Simulation summary

With r2SCAN+U, we obtain for Co2(AsO4)Cl [P21/m] (600 K) a frequency below which heat is carried (50%) of 55 cm-1 and a frequency below which heat is carried (90%) of 163 cm-1.
With r2SCAN+U, we obtain for vanadium(IV) carbonate (V(CO3)2) [P21/c] (600 K) a frequency below which heat is carried (50%) of 82 cm-1 and a frequency below which heat is carried (90%) of 378 cm-1.
Calculations on Ba4MgSi2N6 [Fddd] (600 K) with r²SCAN yield a frequency below which heat is carried (50%) of 119 cm-1 and a frequency below which heat is carried (90%) of 370 cm-1.
With r²SCAN, we obtain for CaH2P4O12 [P21/c] (300 K) a frequency below which heat is carried (50%) of 48 cm-1 and a frequency below which heat is carried (90%) of 395 cm-1.
Calculations on In2AlAs3 [I-4m2] (300 K) with r2SCAN+rVV10 yield a frequency below which heat is carried (50%) of 37 cm-1 and a frequency below which heat is carried (90%) of 96 cm-1.
With r2SCAN+U, we obtain for Ag2MgMnO4 [P2/m] (600 K) a frequency below which heat is carried (50%) of 95 cm-1 and a frequency below which heat is carried (90%) of 315 cm-1.
Calculations on fergusonite yttrium orthoniobate (600 K) with r²SCAN yield a frequency below which heat is carried (50%) of 88 cm-1 and a frequency below which heat is carried (90%) of 389 cm-1.
Calculations on Na2Zn2Si2O7 [Ama2] (at 600 K) with r²SCAN yield a frequency below which heat is carried (50%) of 57 cm-1 and a frequency below which heat is carried (90%) of 141 cm-1.
Calculations on ZnScRhO4 [Imma] (300 K) with r²SCAN yield a frequency below which heat is carried (50%) of 67 cm-1 and a frequency below which heat is carried (90%) of 202 cm-1.
With r2SCAN+rVV10, we obtain for Mg2SiSe4 [I-42m] (600 K) a frequency below which heat is carried (50%) of 38 cm-1 and a frequency below which heat is carried (90%) of 117 cm-1.
Calculations on Rb2Si4O9 [P63/m] (300 K) with r²SCAN yield a frequency below which heat is carried (50%) of 72 cm-1 and a frequency below which heat is carried (90%) of 382 cm-1.
Calculations on Sr2Mn3Sb2O2 [I4/mmm] (300 K) with r²SCAN yield a frequency below which heat is carried (50%) of 58 cm-1 and a frequency below which heat is carried (90%) of 189 cm-1.
Calculations on brownmillerite Ca2Cr2O5 (600 K) with r2SCAN+U yield a frequency below which heat is carried (50%) of 71 cm-1 and a frequency below which heat is carried (90%) of 396 cm-1.
With r2SCAN+rVV10, we obtain for scandium sesquitelluride (Sc2Te3) [C2/m] (300 K) a frequency below which heat is carried (50%) of 38 cm-1 and a frequency below which heat is carried (90%) of 102 cm-1.
With r²SCAN, we obtain for α-niobyl phosphate (300 K) a frequency below which heat is carried (50%) of 92 cm-1 and a frequency below which heat is carried (90%) of 352 cm-1.
Calculations on Sr2AlRuO6 [Fm-3m] (300 K) with r²SCAN yield a frequency below which heat is carried (50%) of 125 cm-1 and a frequency below which heat is carried (90%) of 357 cm-1.
Calculations on strontium indium oxide (SrIn2O4) [Pnma] (600 K) with r²SCAN yield a frequency below which heat is carried (50%) of 73 cm-1 and a frequency below which heat is carried (90%) of 169 cm-1.
With r²SCAN, we obtain for ThPtSn [F-43m] (300 K) a frequency below which heat is carried (50%) of 50 cm-1 and a frequency below which heat is carried (90%) of 129 cm-1.
With r²SCAN, we obtain for Zr2Pt2AlBi [I-42d] (at 300 K) a frequency below which heat is carried (50%) of 44 cm-1 and a frequency below which heat is carried (90%) of 82 cm-1.
Calculations on CuTeSeCl [P21/c] (300 K) with r2SCAN+rVV10 yield a frequency below which heat is carried (50%) of 25 cm-1 and a frequency below which heat is carried (90%) of 53 cm-1.
With r2SCAN+rVV10, we obtain for Pd2GeO6 [C2/m] (600 K) a frequency below which heat is carried (50%) of 104 cm-1 and a frequency below which heat is carried (90%) of 234 cm-1.
With r²SCAN, we obtain for clinopyroxene MgGeO3 [C2/c] (at 300 K) a frequency below which heat is carried (50%) of 79 cm-1 and a frequency below which heat is carried (90%) of 221 cm-1.
With r2SCAN+rVV10, we obtain for Cu(NO3)2 [P-1] (at 300 K) a frequency below which heat is carried (50%) of 63 cm-1 and a frequency below which heat is carried (90%) of 158 cm-1.
Calculations on Dy2Tc2O7 [Fd-3m] (300 K) with r²SCAN yield a frequency below which heat is carried (50%) of 51 cm-1 and a frequency below which heat is carried (90%) of 190 cm-1.
With r2SCAN+U, we obtain for schafarzikite-type NiSb2O4 (600 K) a frequency below which heat is carried (50%) of 47 cm-1 and a frequency below which heat is carried (90%) of 286 cm-1.
With r²SCAN, we obtain for sodium niobium oxide (NaNbO3) [Pna21] (300 K) a frequency below which heat is carried (50%) of 91 cm-1 and a frequency below which heat is carried (90%) of 340 cm-1.
With r2SCAN+rVV10, we obtain for InCrSe3 [Pnma] (600 K) a frequency below which heat is carried (50%) of 32 cm-1 and a frequency below which heat is carried (90%) of 80 cm-1.
With r2SCAN+rVV10, we obtain for WTeSe [P-3m1] (600 K) a frequency below which heat is carried (50%) of 61 cm-1 and a frequency below which heat is carried (90%) of 99 cm-1.
With r2SCAN+rVV10, we obtain for Au2SeS [Cm] (600 K) a frequency below which heat is carried (50%) of 40 cm-1 and a frequency below which heat is carried (90%) of 101 cm-1.
Calculations on TaMnIrAl [F-43m] (at 600 K) with r²SCAN yield a frequency below which heat is carried (50%) of 87 cm-1 and a frequency below which heat is carried (90%) of 141 cm-1.
With r²SCAN, we obtain for cadmium metagermanate ilmenite [R-3] (600 K) a frequency below which heat is carried (50%) of 61 cm-1 and a frequency below which heat is carried (90%) of 224 cm-1.
With r2SCAN+rVV10, we obtain for NaGaTe2 [I4/mcm] (300 K) a frequency below which heat is carried (50%) of 44 cm-1 and a frequency below which heat is carried (90%) of 199 cm-1.